First-principles data

ordered MgS0.5Se0.5 in R-3m | HSE06+BSE | refractive index at 589 nm with excitons: 2.608
YRbS2 in P-3m1 | HSE06+BSE | refractive index at 589 nm with excitons: 2.393